W4S7Se (space group Cm) by r2SCAN+rVV10 -> calculated largest Eg near the Fermi energy 0.964 eV, calculated energy gap between occupied and unoccupied states 0.964 eV
ordered Sr2Hg0.5Cd0.5Ge (space group R-3m), neutral missing strontium atom (next to 1 Cd, 4 Ge and 3 Hg), 32 atoms per supercell, pure elements as reference by DFT (PBE) (remark: doubtful: it includes the strain energy of another functional's geometry) -> E_form 0.87 eV
InS, neutral missing sulfur atom in a sheet, 36-atom simulation cell by DFT (PBEsol) -> thickness t measured between outermost atomic centres 5.357 Å, avg. 1NN radial relaxation around the defect (+ outward, − inward) -0.250 Å, largest displacement of a host atom 0.289 Å
Ti2CO2 (space group I-4m2) by hybrid DFT (HSE06) -> calculated minimum direct band gap 1.865 eV
Al6Ni(11-20) surface (space group R-3m), film 7.0 angstroms in thickness by DFT (PBEsol) -> near-Fermi-level density of states (DOS, window half-width ≈ 0.2 eV) 0.448 states/eV per atom
ordered Ga0.2Al0.8P (space group R3m) by PET-OMAD-S (machine-learned potential) -> B0 82 GPa
InAuSe2(11-20) surface (space group R3m), film 4.3 angstroms in thickness by DFT (PBEsol) -> average nearest-neighbor distance 2.509 Å, slab thickness between the outermost nuclei 3.114 Å, shortest interatomic distance d_min 2.460 Å
SrSO3(010) surface (space group P2_1/m), film 10.5 angstroms in thickness by HSE06@PBE -> E_vac − E_CBM 1.38 eV
tellurobismuthite (Bi2Te3), nanosheet, 1 ML by r2SCAN+D3(BJ) -> average nearest-neighbor distance 3.095 Å, thickness t measured between outermost atomic centres 7.550 Å, lattice parameter along the a axis 4.373 Å
ordered Ta0.25Nb0.75 (space group Fm-3m) by WC+SOC -> near-Fermi-level density of states (DOS, window half-width ≈ 0.2 eV) 1.523 states/eV per atom, mean carrier speed at the Fermi energy 5.030 10⁵ m/s
CuAl2-type Fe2B, manganese substituting for iron, on 1 of 16 sublattice sites by DFT (r2SCAN) -> energy of substitution -0.02 eV
ordered Ge0.875Si0.125 (space group R3m), arsenic substituting for germanium (site 3 of 7), on 1 of 28 sublattice sites by DFT (PBEsol) (remark: doubtful) -> energy of substitution 0.36 eV